DFT results

With PBEsol, we obtain for Ba1 Ca1 O6 Ti2 (space group P4mm) a density ρ of 5.072 g cm⁻³, a mean NN distance of 2.058 angstrom, a unit-cell parameter a of 3.907 angstrom, a lattice parameter c of 7.916 angstrom and an average Ca-site bond length (12 nearest neighbors) of 2.727 angstrom.